According to HSE06, BaMgSnAs2 (100) (Cmc21) (6.8 Å thick film) has a density of states within about 0.2 eV of the Fermi energy of 0.163 states/eV per atom. According to PBEsol, TaNbC2 (11-20) (R3m) (9.3 Å thick film) has a density of states within about 0.2 eV of the Fermi energy of 0.346 states/eV per atom. At the r2SCAN level, Ca4IrZn (001) (C2/c) (5.5 Å thick film) shows a density of states within about 0.2 eV of the Fermi energy of 0.807 states/eV per atom. According to N12, MnPd4 (110) (I4/m) (8.6 Å thick film) (remark: not the ground state) has a density of states within about 0.2 eV of the Fermi energy of 1.310 states/eV per atom, a near-EF spin polarization of 15.16 % and a highest spin magnetic moment among all atomic sites of 3.888 Bohr magnetons. At the PBEsol level, SmTl (110) (Pm-3m) (13.7 Å thick film) shows a density of states within about 0.2 eV of the Fermi energy of 5.231 states/eV per atom, a near-EF spin polarization of 88.18 % and a highest spin magnetic moment among all atomic sites of 5.810 Bohr magnetons. At the HSE06 level, Cu3Sn (11-20) (P63/mmc) (8.2 Å thick film) shows a density of states within about 0.2 eV of the Fermi energy of 0.319 states/eV per atom. At the PBEsol level, a (110) surface slab of Mn2CoZn (roughly 8 Å in thickness, outermost Zn sites occupied by Mg) shows a density of states within about 0.2 eV of the Fermi energy of 1.194 states/eV per atom, a near-EF spin polarization of 8.80 % and a highest spin magnetic moment among all atomic sites of 3.354 Bohr magnetons. At the HSE06 level, Zr4CuGa (101) (P4/mcc) (8.1 Å thick film) shows a density of states within about 0.2 eV of the Fermi energy of 0.702 states/eV per atom. At the r2SCAN+D3(BJ) level, the (110) surface of TiRuPtAl (P4mm) (4.4 Å film) shows a density of states within about 0.2 eV of the Fermi energy of 0.628 states/eV per atom. According to r2SCAN, the (010) surface of Mg4La2PtCu (Amm2) (6.5 Å film) has a density of states within about 0.2 eV of the Fermi energy of 0.637 states/eV per atom. According to HSE03, Sc2Ge (P4/nmm) has a density of states within about 0.2 eV of the Fermi energy of 0.421 states/eV per atom. According to PBEsol, the (010) surface of Hf2CoAu (P21/m) (8.3 Å film) has a density of states within about 0.2 eV of the Fermi energy of 0.789 states/eV per atom. At the r2SCAN level, CoSn4 (101) (P4/nbm) (8.3 Å thick film) shows a density of states within about 0.2 eV of the Fermi energy of 0.535 states/eV per atom. At the PBEsol level, the (10-10) surface of ZrNi2Si (P63/mmc) (10.2 Å film) shows a density of states within about 0.2 eV of the Fermi energy of 0.782 states/eV per atom. At the r2SCAN level, Mg2ZrTi (P4mm) shows a density of states within about 0.2 eV of the Fermi energy of 0.564 states/eV per atom and a Fermi velocity averaged over the Fermi surface of 3.443 10⁵ m/s. At the r2SCAN level, the (110) surface of Mn2CoAl (P4mm) (8.0 Å film) shows a density of states within about 0.2 eV of the Fermi energy of 0.498 states/eV per atom, a near-EF spin polarization of -31.04 % and a highest spin magnetic moment among all atomic sites of 4.007 Bohr magnetons. At the HSE06 level, Au5AgZn4 (P4/mmm) shows a density of states within about 0.2 eV of the Fermi energy of 0.212 states/eV per atom. At the v2-sregTM level, the (110) surface of CaZrIr2 (P4/mmm) (11.4 Å film) shows a density of states within about 0.2 eV of the Fermi energy of 0.829 states/eV per atom. According to LDA, V4CrMn (P4/mmm) has a density of states within about 0.2 eV of the Fermi energy of 0.845 states/eV per atom. According to HSE12s, Ba2Au6AgZn (010) (C2/m) (10.3 Å thick film) has a density of states within about 0.2 eV of the Fermi energy of 0.348 states/eV per atom. At the HISS level, VTi3C3N (11-20) (R3m) (4.5 Å thick film) shows a density of states within about 0.2 eV of the Fermi energy of 0.221 states/eV per atom. At the HSEsol level, Fe4Pt3Ni (110) (P4/mmm) (7.5 Å thick film) (remark: doubtful: the cells may be in different spin or electronic states, so their differences needn't come from the stated change) shows a density of states within about 0.2 eV of the Fermi energy of 0.306 states/eV per atom, a near-EF spin polarization of -38.92 % and a highest spin magnetic moment among all atomic sites of 3.520 Bohr magnetons. At the PBEsol level, Zn7Al (100) (I4/mmm) (7.7 Å thick film) shows a density of states within about 0.2 eV of the Fermi energy of 0.412 states/eV per atom. At the PBEsol level, the (110) surface of VMo (Fd-3m) (17.2 Å film) shows a density of states within about 0.2 eV of the Fermi energy of 0.917 states/eV per atom. At the vdW-DF3-opt2 level, a (10-10) surface slab of La6In2Sb (ca. 8 Å thick, in the ordered crystal's own setting, outermost In sites occupied by Ga) (remark: doubtful) shows a density of states within about 0.2 eV of the Fermi energy of 1.457 states/eV per atom. According to PBEsol, the (10-10) surface of BaMgAu2Zn2 (P-3m1) (15.6 Å film) has a density of states within about 0.2 eV of the Fermi energy of 0.463 states/eV per atom. At the r2SCAN+D3(BJ) level, TiNbPdZn (110) (P4mm) (7.9 Å thick film) shows a density of states within about 0.2 eV of the Fermi energy of 0.719 states/eV per atom. At the r2SCAN+D3(BJ)-ATM level, ScZrZn2 (010) (Cmcm) (9.3 Å thick film) shows a density of states within about 0.2 eV of the Fermi energy of 0.956 states/eV per atom. According to r2SCAN, BaGdO2 (11-20) (R-3m) (3.5 Å thick film) has a density of states within about 0.2 eV of the Fermi energy of 0.254 states/eV per atom, a near-EF spin polarization of 62.14 % and a highest spin magnetic moment among all atomic sites of 6.849 Bohr magnetons. According to PBEsol, the (100) surface of Ni2ZrGe2 (P4/nmm) (7.6 Å film) has a density of states within about 0.2 eV of the Fermi energy of 0.740 states/eV per atom. At the r2SCAN+SOC level, HfTi2Si2 (100) (P4/mbm) (10.3 Å thick film) shows a density of states within about 0.2 eV of the Fermi energy of 0.833 states/eV per atom. According to PBEsol, Ca3PdIn3Sn2 (P-62m) has a density of states within about 0.2 eV of the Fermi energy of 0.285 states/eV per atom, a shear modulus (VRH average) of 32.91 GPa, a Hill Young's modulus EH of 82.27 GPa, an elastic constant C11 of 91.90 GPa, an elastic constant C12 of 37.39 GPa and an elastic constant C13 of 36.79 GPa.